Task: estimate the PBEsol result for NbSb6O12 in R-3 (keeping the NbBi6O12 lattice).
Answer: density of states within about 0.4 eV of the Fermi level 0.340 states/eV per atom

Q: What does TPSS give for In4Fe in Im-3m?
A: The volume is 23 Å³/atom.

Q: What does HSE06 give for Ni3Sr4P in Pmm2?
A: The calculated band gap is 0.0 eV.

Task: estimate the SevenNet-0 (machine-learned potential) result for TlHF2 in R-3m.
Answer: elastic constant C44 1.85 GPa, Poisson's ratio (Hill average) 0.416, longitudinal speed of sound in a polycrystal 2.190 km/s, transverse speed of sound in a polycrystal 0.830 km/s and elastic Debye temperature 103.3 K